Relaxed structures from a DFT study of Pt at the coincidence interface of Mo(110) with O-terminated α-quartz SiO2(0001)

They can include metastable forms and reference structures, such as a clean host or a free molecule. Learned potentials proposed many of the starting structures, and made any amorphous part.

A periodic cell (Mo100O72PtSi30), relaxed in r2SCAN with the first 35 atoms held:
203
Lattice="-5.4572 7.7176 0 -11.8239 -5.1451 0 0.0711 -0.8247 23.7967" pbc="T T T"
Mo -11.497 -1.322 0.016
Mo -6.066 6.372 0.036
Mo -10.755 -3.882 0.142
Mo -14.227 -1.244 0.085
Mo -3.311 -1.147 0.101
Mo -9.755 1.146 0.109
Mo -10.728 4.047 0.104
Mo -8.928 -1.288 0.152
Mo -15.163 1.236 0.177
Mo -4.249 1.394 0.173
Mo -5.194 3.97 0.153
Si -12.531 -2.792 21.05
Si -7.523 -2.19 21.165
Si -2.848 -1.933 21.163
Si -14.877 1.474 21.179
Si -10.098 1.715 21.177
Si -5.642 1.717 21.191
O -11.284 -2.181 21.86
O -13.486 1.748 22.001
O -7.02 1.66 22.048
O -8.462 -3.113 22.134
O -4.182 -2.129 22.053
O -1.855 1.932 22.136
O -6.837 -1.115 22.19
O -10.925 0.724 22.181
O -9.459 2.805 22.216
O -1.784 -1.354 22.317
O -4.506 1.902 22.337
O -16.039 1.476 22.351
Mo -13.236 3.101 23.634
Mo -7.103 0.399 23.694
Mo -1.542 0.508 23.728
Mo -12.432 0.595 23.664
Mo -7.851 2.904 23.659
Mo -5.852 -2.061 23.792
Mo -11.585 2.618 2.142
Mo -11.58 -5.108 2.214
Mo -9.725 -2.567 2.227
Mo -7.019 -2.511 2.247
Mo -13.322 0.013 2.231
Mo -10.67 0.046 2.243
Mo -7.889 -0.005 2.249
Mo -5.202 0.039 2.207
Mo -14.248 2.585 2.2
Mo -8.793 2.592 2.156
Mo -6.118 2.618 2.206
Mo -3.337 2.594 2.23
Mo -9.715 5.157 2.217
Mo -7.017 5.18 2.211
Mo -12.468 -2.544 2.259
Mo -2.426 0.027 2.284
Mo -4.249 5.173 2.267
Mo -6.081 -1.274 4.449
Mo -8.828 -1.235 4.446
Mo -9.743 1.32 4.437
Mo -13.346 3.876 4.444
Mo -10.624 3.878 4.433
Mo -10.628 -3.841 4.472
Mo -14.255 -1.262 4.499
Mo -11.545 -1.278 4.48
Mo -3.366 -1.253 4.464
Mo -15.178 1.31 4.461
Mo -12.455 1.319 4.473
Mo -7.005 1.312 4.453
Mo -4.268 1.311 4.476
Mo -1.539 1.315 4.476
Mo -7.914 3.88 4.45
Mo -5.181 3.873 4.468
Mo -6.088 6.436 4.469
Mo -9.691 -2.534 6.62
Mo -11.541 -5.123 6.661
Mo -12.419 -2.565 6.742
Mo -7.002 -2.55 6.667
Mo -13.367 0.006 6.696
Mo -10.652 0.019 6.707
Mo -7.914 0.02 6.662
Mo -5.178 0.033 6.68
Mo -2.435 0.025 6.705
Mo -14.293 2.606 6.709
Mo -11.55 2.589 6.684
Mo -8.827 2.602 6.678
Mo -6.092 2.601 6.678
Mo -3.351 2.596 6.705
Mo -9.733 5.161 6.683
Mo -7.002 5.168 6.683
Mo -4.263 5.161 6.701
Pt -10.608 -3.68 8.89
Mo -8.903 -1.278 8.909
Mo -6.092 -1.29 8.9
Mo -3.377 -1.265 8.915
Mo -15.181 1.306 8.921
Mo -12.462 1.321 8.89
Mo -9.726 1.305 8.921
Mo -7.033 1.324 8.886
Mo -4.244 1.277 8.902
Mo -13.329 3.852 8.948
Mo -10.615 3.87 8.943
Mo -7.924 3.899 8.934
Mo -5.177 3.899 8.937
Mo -6.077 6.483 8.869
Mo -14.29 -1.291 8.959
Mo -1.563 1.306 9.033
Mo -11.613 -1.218 9.056
Mo -5.232 0.027 10.946
Mo -7.014 5.31 10.926
Mo -11.56 -5.13 10.999
Mo -7.914 0.005 10.954
Mo -5.99 2.439 11.045
Mo -11.55 2.468 10.965
Mo -7.142 -2.388 11.1
Mo -13.445 0.084 11.064
Mo -14.258 2.631 11.101
Mo -4.31 5.213 11.135
Mo -10.838 0.004 11.224
Mo -2.293 0.066 11.179
Mo -3.545 2.538 11.213
Mo -9.555 -2.435 11.262
Mo -8.8 2.767 11.256
Mo -9.777 4.974 11.258
O -10.251 -4.095 12.467
O -14.721 -0.952 12.513
O -4.144 -0.84 12.503
O -8.952 0.826 12.565
O -12.753 2.713 12.699
O -7.206 2.839 12.72
O -5.82 5.049 12.665
O -5.906 -2.819 12.777
O -0.638 0.037 12.835
O -2.97 1.361 12.831
O -10.17 -1.362 12.908
O -12.453 -0.001 12.869
Si -11.169 -4.722 13.732
Si -13.59 -0.764 13.733
Si -9.305 -0.26 13.746
Si -3.7 0.192 13.697
Si -11.972 3.709 13.719
Si -6.477 3.957 13.658
O -13.052 -2.159 14.286
O -15.703 1.792 14.272
O -8.002 -0.88 14.481
O -10.779 2.959 14.526
O -5.301 3.241 14.497
O -4.944 0.668 14.602
O -2.655 -0.534 14.678
O -7.52 4.615 14.687
O -7.574 -3.442 14.803
O -10.206 0.42 14.889
O -14.194 -0.066 15.049
O -11.522 -3.947 15.108
Si -5.402 1.953 15.463
Si -7.806 -2.052 15.589
Si -15.214 1.047 15.614
Si -10.54 1.805 15.638
Si -8.072 5.84 15.564
Si -12.514 -2.792 15.661
O -4.087 -2.301 16.041
O -6.903 1.723 15.981
O -4.672 5.552 16.36
O -9.123 -2.176 16.486
O -11.868 1.577 16.495
O -11.686 -1.77 16.6
O -6.565 -1.748 16.557
O -1.91 1.821 16.578
O -14.427 1.961 16.695
O -9.347 2.196 16.65
O -4.484 2.246 16.736
O -7.165 6.163 16.85
Si -5.128 -1.984 17.223
Si -7.883 1.9 17.247
Si -10.345 -1.913 17.492
Si -13.053 1.829 17.543
Si -3.107 2.328 17.547
Si -5.699 6.061 17.503
O -4.711 -0.616 17.964
O -11.57 -5.385 18.053
O -14.737 -1.308 18.078
O -7.809 0.546 18.134
O -7.463 3.148 18.18
O -10.554 4.505 18.273
O -10.125 -0.566 18.363
O -12.797 3.202 18.363
O -10.426 -3.134 18.524
O -13.093 0.61 18.598
O -3.244 1.377 18.838
O -5.776 5.066 18.759
Si -10.958 -4.467 19.221
Si -8.793 -0.173 19.203
Si -13.919 -0.593 19.277
Si -4.086 0.077 19.271
Si -11.53 3.67 19.257
Si -6.684 3.895 19.378
O -8.205 -1.515 19.867
O -10.862 2.365 19.914
O -12.976 -1.696 19.952
O -3.009 -0.872 19.983
O -15.194 2.569 20.036
O -5.654 2.942 20.153
O -12.139 -4.151 20.268
O -5.292 0.412 20.3
O -14.864 0.03 20.437
O -8.99 0.825 20.435
O -6.402 -3.129 20.52
O -7.743 4.441 20.471

A periodic cell (Mo100O72PtSi30), relaxed in r2SCAN with the first 35 atoms held:
203
Lattice="-5.4572 7.7176 0 -11.8239 -5.1451 0 0.0711 -0.8247 23.7967" pbc="T T T"
Mo -11.497 -1.322 0.016
Mo -6.066 6.372 0.036
Mo -10.755 -3.882 0.142
Mo -14.227 -1.244 0.085
Mo -3.311 -1.147 0.101
Mo -9.755 1.146 0.109
Mo -10.728 4.047 0.104
Mo -8.928 -1.288 0.152
Mo -15.163 1.236 0.177
Mo -4.249 1.394 0.173
Mo -5.194 3.97 0.153
Si -12.531 -2.792 21.05
Si -7.523 -2.19 21.165
Si -2.848 -1.933 21.163
Si -14.877 1.474 21.179
Si -10.098 1.715 21.177
Si -5.642 1.717 21.191
O -11.284 -2.181 21.86
O -13.486 1.748 22.001
O -7.02 1.66 22.048
O -8.462 -3.113 22.134
O -4.182 -2.129 22.053
O -1.855 1.932 22.136
O -6.837 -1.115 22.19
O -10.925 0.724 22.181
O -9.459 2.805 22.216
O -1.784 -1.354 22.317
O -4.506 1.902 22.337
O -16.039 1.476 22.351
Mo -13.236 3.101 23.634
Mo -7.103 0.399 23.694
Mo -1.542 0.508 23.728
Mo -12.432 0.595 23.664
Mo -7.851 2.904 23.659
Mo -5.852 -2.061 23.792
Mo -11.583 2.621 2.144
Mo -11.581 -5.102 2.21
Mo -9.723 -2.564 2.227
Mo -7.017 -2.511 2.249
Mo -13.319 0.014 2.23
Mo -10.665 0.047 2.244
Mo -7.888 -0.004 2.249
Mo -5.199 0.037 2.209
Mo -14.246 2.586 2.199
Mo -8.789 2.593 2.157
Mo -6.116 2.618 2.205
Mo -3.336 2.594 2.228
Mo -9.71 5.16 2.216
Mo -7.015 5.184 2.21
Mo -12.466 -2.54 2.254
Mo -2.425 0.028 2.288
Mo -4.251 5.177 2.266
Mo -6.075 -1.273 4.45
Mo -9.738 1.322 4.439
Mo -10.623 3.873 4.425
Mo -7.911 3.877 4.445
Mo -10.627 -3.838 4.471
Mo -14.266 -1.253 4.481
Mo -11.541 -1.278 4.482
Mo -3.363 -1.258 4.466
Mo -8.831 -1.243 4.459
Mo -15.178 1.318 4.459
Mo -12.444 1.319 4.464
Mo -6.995 1.305 4.457
Mo -4.267 1.31 4.473
Mo -1.538 1.316 4.463
Mo -13.35 3.885 4.453
Mo -5.187 3.88 4.47
Mo -6.083 6.444 4.484
Mo -11.536 -5.099 6.678
Mo -6.997 -2.55 6.664
Mo -12.442 -2.535 6.691
Mo -9.719 -2.549 6.696
Mo -13.357 0.016 6.684
Mo -10.635 0.03 6.698
Mo -7.911 0.021 6.664
Mo -5.15 0.019 6.701
Mo -2.424 0.042 6.7
Mo -14.275 2.599 6.683
Mo -11.538 2.602 6.686
Mo -8.817 2.606 6.676
Mo -6.079 2.594 6.668
Mo -3.349 2.601 6.695
Mo -9.718 5.157 6.661
Mo -7.003 5.183 6.702
Mo -4.255 5.162 6.693
Mo -10.608 -3.809 8.923
Mo -14.278 -1.278 8.936
Mo -6.127 -1.272 8.878
Mo -8.872 -1.237 8.914
Mo -15.168 1.317 8.896
Mo -12.438 1.323 8.872
Mo -9.708 1.31 8.931
Mo -7 1.315 8.879
Mo -4.226 1.294 8.884
Mo -7.865 3.829 8.942
Mo -13.359 3.876 8.944
Mo -5.166 3.905 8.932
Mo -6.049 6.474 8.862
Pt -3.41 -1.364 9.05
Mo -11.569 -1.27 9.018
Mo -1.52 1.303 8.985
Mo -10.58 3.92 8.96
Mo -5.19 0 10.896
Mo -11.534 2.482 10.944
Mo -7.052 5.371 10.905
Mo -11.464 -5.107 11.028
Mo -7.869 0.013 10.968
Mo -13.419 0.078 11.04
Mo -5.954 2.413 11.046
Mo -7.122 -2.396 11.093
Mo -14.222 2.585 11.133
Mo -4.296 5.205 11.109
Mo -9.566 -2.48 11.231
Mo -10.803 -0.022 11.21
Mo -2.184 0.117 11.216
Mo -3.523 2.543 11.192
Mo -8.803 2.795 11.264
Mo -9.841 4.909 11.363
O -10.182 -4.118 12.52
O -14.706 -0.95 12.492
O -4.092 -0.853 12.478
O -8.935 0.816 12.567
O -5.835 5.062 12.608
O -12.716 2.716 12.7
O -7.192 2.84 12.698
O -12.432 -0.011 12.849
O -0.632 0.141 12.844
O -2.977 1.382 12.817
O -5.93 -2.774 12.851
O -10.166 -1.371 12.876
Si -6.48 3.977 13.623
Si -13.578 -0.759 13.715
Si -9.309 -0.274 13.736
Si -3.707 0.2 13.671
Si -11.973 3.71 13.747
Si -11.161 -4.694 13.763
O -13.058 -2.151 14.297
O -15.78 1.764 14.303
O -8.017 -0.91 14.476
O -4.97 0.69 14.543
O -5.311 3.276 14.487
O -10.779 2.966 14.556
O -7.531 4.655 14.629
O -2.672 -0.496 14.688
O -7.605 -3.474 14.822
O -10.214 0.413 14.874
O -14.18 -0.04 15.021
O -11.477 -3.895 15.129
Si -5.398 1.968 15.431
Si -8.065 5.86 15.546
Si -7.815 -2.07 15.594
Si -15.215 1.035 15.622
Si -10.536 1.791 15.643
Si -12.499 -2.763 15.674
O -4.066 -2.301 16.046
O -6.888 1.732 15.979
O -4.635 5.511 16.405
O -9.118 -2.168 16.511
O -6.554 -1.767 16.535
O -11.859 1.558 16.507
O -11.682 -1.727 16.607
O -1.874 1.823 16.601
O -9.336 2.172 16.649
O -14.42 1.966 16.682
O -4.447 2.235 16.686
O -7.131 6.164 16.816
Si -5.122 -1.995 17.217
Si -7.869 1.895 17.246
Si -10.347 -1.895 17.505
Si -13.052 1.825 17.541
Si -3.098 2.321 17.539
Si -5.685 6.054 17.509
O -11.557 -5.387 18.05
O -4.723 -0.628 17.967
O -14.744 -1.318 18.082
O -7.791 0.542 18.135
O -7.46 3.147 18.179
O -10.551 4.491 18.264
O -10.122 -0.549 18.375
O -12.799 3.2 18.359
O -10.444 -3.121 18.53
O -13.107 0.609 18.597
O -3.258 1.37 18.826
O -5.796 5.078 18.777
Si -10.96 -4.465 19.222
Si -8.783 -0.165 19.206
Si -13.926 -0.597 19.278
Si -4.094 0.07 19.268
Si -11.531 3.667 19.254
Si -6.691 3.894 19.383
O -8.209 -1.511 19.872
O -10.87 2.361 19.918
O -12.979 -1.695 19.954
O -3.011 -0.876 19.979
O -15.194 2.573 20.038
O -5.656 2.941 20.152
O -12.144 -4.153 20.267
O -5.294 0.41 20.302
O -14.871 0.03 20.437
O -8.98 0.839 20.433
O -6.402 -3.124 20.511
O -7.752 4.433 20.477

A periodic cell (Mo100O72PtSi30), relaxed in r2SCAN with the first 35 atoms held:
203
Lattice="-5.4572 7.7176 0 -11.8239 -5.1451 0 0.0711 -0.8247 23.7967" pbc="T T T"
Mo -11.497 -1.322 0.016
Mo -6.066 6.372 0.036
Mo -10.755 -3.882 0.142
Mo -14.227 -1.244 0.085
Mo -3.311 -1.147 0.101
Mo -9.755 1.146 0.109
Mo -10.728 4.047 0.104
Mo -8.928 -1.288 0.152
Mo -15.163 1.236 0.177
Mo -4.249 1.394 0.173
Mo -5.194 3.97 0.153
Si -12.531 -2.792 21.05
Si -7.523 -2.19 21.165
Si -2.848 -1.933 21.163
Si -14.877 1.474 21.179
Si -10.098 1.715 21.177
Si -5.642 1.717 21.191
O -11.284 -2.181 21.86
O -13.486 1.748 22.001
O -7.02 1.66 22.048
O -8.462 -3.113 22.134
O -4.182 -2.129 22.053
O -1.855 1.932 22.136
O -6.837 -1.115 22.19
O -10.925 0.724 22.181
O -9.459 2.805 22.216
O -1.784 -1.354 22.317
O -4.506 1.902 22.337
O -16.039 1.476 22.351
Mo -13.236 3.101 23.634
Mo -7.103 0.399 23.694
Mo -1.542 0.508 23.728
Mo -12.432 0.595 23.664
Mo -7.851 2.904 23.659
Mo -5.852 -2.061 23.792
Mo -11.59 2.618 2.144
Mo -11.586 -5.106 2.212
Mo -9.729 -2.568 2.226
Mo -7.025 -2.513 2.25
Mo -13.328 0.013 2.231
Mo -10.671 0.044 2.241
Mo -7.895 -0.006 2.247
Mo -5.207 0.035 2.207
Mo -14.254 2.585 2.199
Mo -8.798 2.59 2.153
Mo -6.123 2.615 2.204
Mo -3.344 2.593 2.226
Mo -9.717 5.156 2.213
Mo -7.022 5.181 2.211
Mo -12.473 -2.543 2.254
Mo -2.431 0.028 2.281
Mo -4.258 5.175 2.264
Mo -6.09 -1.276 4.444
Mo -9.749 1.317 4.441
Mo -7.015 1.312 4.446
Mo -10.633 3.873 4.431
Mo -7.921 3.876 4.446
Mo -10.639 -3.842 4.471
Mo -11.55 -1.278 4.476
Mo -3.375 -1.258 4.462
Mo -14.281 -1.249 4.482
Mo -8.842 -1.246 4.462
Mo -15.191 1.314 4.462
Mo -12.459 1.316 4.459
Mo -4.281 1.311 4.473
Mo -1.555 1.312 4.465
Mo -13.367 3.88 4.454
Mo -5.192 3.875 4.461
Mo -6.096 6.443 4.478
Mo -11.555 -5.11 6.684
Mo -9.741 -2.558 6.705
Mo -7.014 -2.561 6.664
Mo -12.459 -2.535 6.679
Mo -13.378 0.016 6.684
Mo -10.66 0.026 6.695
Mo -7.922 0.008 6.668
Mo -5.197 0.03 6.671
Mo -2.443 0.031 6.707
Mo -14.297 2.593 6.691
Mo -11.568 2.588 6.687
Mo -8.833 2.591 6.677
Mo -6.105 2.597 6.682
Mo -3.383 2.603 6.692
Mo -9.748 5.146 6.66
Mo -7.003 5.167 6.686
Mo -4.291 5.172 6.71
Mo -3.445 -1.371 8.857
Mo -14.295 -1.265 8.941
Mo -6.099 -1.303 8.893
Mo -8.87 -1.234 8.904
Mo -15.213 1.306 8.904
Mo -12.48 1.307 8.895
Mo -9.733 1.3 8.919
Mo -7.018 1.319 8.898
Mo -4.243 1.281 8.884
Mo -1.458 1.445 8.878
Mo -10.657 3.839 8.941
Mo -6.129 6.466 8.921
Mo -10.637 -3.817 8.956
Mo -11.565 -1.251 9.043
Mo -13.4 3.861 8.951
Mo -7.944 3.875 8.95
Mo -5.186 3.891 8.961
Pt -2.454 0.092 10.741
Mo -7.863 -0.004 10.982
Mo -5.288 -0.007 10.996
Mo -5.974 2.432 11.045
Mo -11.556 2.457 10.966
Mo -7.039 5.213 10.966
Mo -11.486 -5.184 11.122
Mo -7.132 -2.427 11.073
Mo -13.462 0.07 11.059
Mo -9.589 -2.476 11.235
Mo -10.827 -0.032 11.219
Mo -14.292 2.566 11.168
Mo -8.856 2.713 11.238
Mo -9.76 5.015 11.23
Mo -4.334 5.21 11.163
Mo -3.523 2.502 11.306
O -14.713 -0.946 12.529
O -10.093 -4.038 12.566
O -4.3 -0.861 12.574
O -8.914 0.828 12.582
O -12.764 2.683 12.708
O -7.22 2.884 12.673
O -5.827 5.063 12.714
O -5.935 -2.871 12.751
O -12.441 -0.015 12.85
O -10.171 -1.346 12.875
O -0.475 0.095 12.927
O -3.105 1.481 12.97
Si -13.56 -0.782 13.739
Si -9.3 -0.266 13.742
Si -3.7 0.171 13.695
Si -11.986 3.683 13.728
Si -6.469 3.931 13.679
Si -11.028 -4.66 13.823
O -12.975 -2.164 14.28
O -15.567 1.841 14.335
O -8.005 -0.91 14.465
O -10.786 2.942 14.531
O -5.296 3.154 14.458
O -2.601 -0.608 14.583
O -4.892 0.576 14.728
O -7.498 4.542 14.746
O -7.58 -3.46 14.817
O -10.203 0.407 14.887
O -14.164 -0.106 15.07
O -11.416 -3.897 15.197
Si -5.373 1.907 15.483
Si -8.051 5.825 15.543
Si -7.803 -2.061 15.595
Si -10.529 1.792 15.644
Si -12.481 -2.775 15.682
Si -15.164 1.019 15.653
O -4.071 -2.287 16.036
O -6.881 1.698 15.997
O -4.663 5.547 16.347
O -9.12 -2.158 16.496
O -11.844 1.558 16.519
O -6.557 -1.754 16.553
O -11.695 -1.732 16.637
O -1.902 1.833 16.565
O -9.329 2.188 16.641
O -14.4 1.906 16.766
O -4.479 2.298 16.752
O -7.151 6.185 16.83
Si -5.112 -1.965 17.214
Si -7.868 1.896 17.251
Si -10.343 -1.899 17.506
Si -3.092 2.348 17.544
Si -5.691 6.063 17.49
Si -13.011 1.816 17.585
O -4.702 -0.593 17.953
O -11.556 -5.389 18.053
O -14.702 -1.286 18.071
O -7.801 0.549 18.15
O -7.462 3.148 18.183
O -10.534 4.535 18.281
O -10.12 -0.557 18.382
O -12.767 3.211 18.367
O -10.421 -3.131 18.527
O -13.037 0.617 18.661
O -5.775 5.066 18.746
O -3.229 1.392 18.835
Si -10.953 -4.467 19.22
Si -8.785 -0.171 19.215
Si -13.902 -0.585 19.288
Si -4.075 0.091 19.264
Si -11.504 3.689 19.261
Si -6.68 3.899 19.374
O -8.198 -1.52 19.865
O -10.832 2.379 19.906
O -12.975 -1.699 19.959
O -3.01 -0.867 19.985
O -15.188 2.572 20.039
O -5.653 2.948 20.159
O -12.135 -4.15 20.267
O -5.285 0.419 20.294
O -14.866 0.029 20.439
O -6.394 -3.129 20.532
O -8.985 0.814 20.455
O -7.739 4.445 20.469

A periodic cell (Mo100O72PtSi30), relaxed in r2SCAN with the first 35 atoms held:
203
Lattice="-5.4572 7.7176 0 -11.8239 -5.1451 0 0.0711 -0.8247 23.7967" pbc="T T T"
Mo -11.497 -1.322 0.016
Mo -6.066 6.372 0.036
Mo -10.755 -3.882 0.142
Mo -14.227 -1.244 0.085
Mo -3.311 -1.147 0.101
Mo -9.755 1.146 0.109
Mo -10.728 4.047 0.104
Mo -8.928 -1.288 0.152
Mo -15.163 1.236 0.177
Mo -4.249 1.394 0.173
Mo -5.194 3.97 0.153
Si -12.531 -2.792 21.05
Si -7.523 -2.19 21.165
Si -2.848 -1.933 21.163
Si -14.877 1.474 21.179
Si -10.098 1.715 21.177
Si -5.642 1.717 21.191
O -11.284 -2.181 21.86
O -13.486 1.748 22.001
O -7.02 1.66 22.048
O -8.462 -3.113 22.134
O -4.182 -2.129 22.053
O -1.855 1.932 22.136
O -6.837 -1.115 22.19
O -10.925 0.724 22.181
O -9.459 2.805 22.216
O -1.784 -1.354 22.317
O -4.506 1.902 22.337
O -16.039 1.476 22.351
Mo -13.236 3.101 23.634
Mo -7.103 0.399 23.694
Mo -1.542 0.508 23.728
Mo -12.432 0.595 23.664
Mo -7.851 2.904 23.659
Mo -5.852 -2.061 23.792
Mo -11.586 2.62 2.145
Mo -11.58 -5.105 2.209
Mo -9.724 -2.566 2.225
Mo -13.322 0.015 2.229
Mo -10.666 0.043 2.246
Mo -7.89 -0.002 2.249
Mo -5.201 0.038 2.209
Mo -14.247 2.587 2.199
Mo -8.793 2.594 2.156
Mo -6.12 2.618 2.204
Mo -3.339 2.594 2.225
Mo -9.713 5.158 2.215
Mo -7.018 5.184 2.212
Mo -12.467 -2.541 2.255
Mo -7.019 -2.51 2.252
Mo -2.426 0.029 2.282
Mo -4.252 5.176 2.264
Mo -6.076 -1.272 4.45
Mo -9.739 1.319 4.441
Mo -10.621 3.878 4.437
Mo -7.915 3.881 4.447
Mo -10.631 -3.837 4.473
Mo -14.266 -1.253 4.483
Mo -11.543 -1.279 4.478
Mo -3.367 -1.254 4.463
Mo -8.833 -1.246 4.467
Mo -15.178 1.317 4.464
Mo -12.447 1.318 4.461
Mo -7.008 1.31 4.452
Mo -4.271 1.316 4.472
Mo -1.546 1.312 4.454
Mo -13.361 3.89 4.458
Mo -5.185 3.875 4.462
Mo -6.085 6.447 4.475
Mo -11.543 -5.093 6.689
Mo -6.992 -2.553 6.672
Mo -12.452 -2.537 6.691
Mo -9.73 -2.54 6.71
Mo -13.354 0.011 6.686
Mo -10.646 0.025 6.691
Mo -7.902 0.015 6.67
Mo -5.179 0.035 6.68
Mo -2.429 0.038 6.695
Mo -14.277 2.596 6.679
Mo -11.549 2.604 6.682
Mo -8.821 2.603 6.683
Mo -6.092 2.606 6.681
Mo -3.359 2.605 6.697
Mo -9.721 5.166 6.683
Mo -6.996 5.177 6.685
Mo -4.273 5.179 6.684
Mo -10.581 -3.838 8.916
Mo -14.34 -1.256 8.9
Mo -6.057 -1.281 8.902
Mo -8.825 -1.246 8.896
Mo -3.356 -1.243 8.914
Mo -15.172 1.299 8.89
Mo -12.466 1.329 8.867
Mo -9.727 1.285 8.914
Mo -7.017 1.337 8.894
Mo -4.212 1.286 8.891
Mo -13.37 3.882 8.941
Mo -10.618 3.872 8.939
Mo -7.928 3.89 8.947
Mo -5.188 3.903 8.939
Mo -6.084 6.475 8.867
Mo -1.489 1.391 9.029
Pt -11.608 -1.327 9.183
Mo -5.191 0.042 10.945
Mo -7.002 5.336 10.935
Mo -11.466 -5.12 11.009
Mo -13.383 0.038 11.013
Mo -7.881 -0.007 10.95
Mo -11.532 2.448 10.953
Mo -5.971 2.432 11.039
Mo -7.122 -2.401 11.099
Mo -14.221 2.583 11.142
Mo -4.276 5.215 11.12
Mo -9.563 -2.479 11.209
Mo -2.253 0.102 11.167
Mo -3.515 2.545 11.196
Mo -10.7 0.125 11.26
Mo -8.792 2.771 11.282
Mo -9.766 4.954 11.271
O -10.201 -4.125 12.502
O -14.695 -0.959 12.487
O -4.109 -0.838 12.495
O -8.948 0.794 12.592
O -12.726 2.704 12.704
O -7.191 2.854 12.71
O -5.796 5.065 12.659
O -5.892 -2.82 12.79
O -12.421 -0.022 12.836
O -0.638 0.115 12.814
O -2.964 1.38 12.824
O -10.141 -1.401 12.892
Si -6.46 3.973 13.649
Si -11.176 -4.708 13.745
Si -13.57 -0.755 13.71
Si -3.681 0.202 13.688
Si -11.939 3.692 13.725
Si -9.296 -0.313 13.762
O -13.051 -2.146 14.294
O -15.769 1.769 14.292
O -7.984 -0.92 14.486
O -10.744 2.927 14.516
O -5.293 3.249 14.494
O -4.933 0.675 14.586
O -2.639 -0.519 14.678
O -7.51 4.63 14.67
O -7.535 -3.475 14.825
O -10.196 0.377 14.903
O -14.178 -0.036 15.013
O -11.508 -3.923 15.116
Si -5.39 1.955 15.454
Si -7.787 -2.083 15.603
Si -15.214 1.04 15.615
Si -10.523 1.776 15.636
Si -8.056 5.851 15.558
Si -12.507 -2.774 15.668
O -4.068 -2.294 16.043
O -6.889 1.719 15.975
O -4.64 5.522 16.395
O -9.113 -2.204 16.487
O -11.858 1.567 16.487
O -11.675 -1.754 16.605
O -6.553 -1.76 16.572
O -1.895 1.828 16.587
O -14.417 1.965 16.68
O -9.334 2.172 16.651
O -4.469 2.241 16.726
O -7.138 6.164 16.838
Si -5.11 -1.988 17.229
Si -7.864 1.899 17.246
Si -10.332 -1.912 17.492
Si -13.044 1.829 17.532
Si -3.1 2.329 17.549
Si -5.681 6.059 17.512
O -11.554 -5.381 18.048
O -4.699 -0.618 17.966
O -14.734 -1.307 18.079
O -7.78 0.554 18.146
O -7.449 3.16 18.165
O -10.1 -0.557 18.347
O -12.785 3.204 18.348
O -10.534 4.5 18.278
O -10.426 -3.122 18.535
O -13.092 0.613 18.591
O -3.243 1.382 18.841
O -5.781 5.082 18.781
Si -10.954 -4.463 19.222
Si -8.778 -0.166 19.202
Si -13.914 -0.59 19.275
Si -4.081 0.08 19.274
Si -11.524 3.67 19.254
Si -6.686 3.899 19.379
O -8.204 -1.512 19.869
O -10.866 2.363 19.916
O -12.973 -1.693 19.953
O -3.003 -0.868 19.985
O -15.191 2.573 20.039
O -5.658 2.94 20.151
O -12.14 -4.15 20.265
O -5.289 0.411 20.301
O -14.862 0.032 20.434
O -8.988 0.83 20.432
O -6.404 -3.128 20.513
O -7.751 4.437 20.47
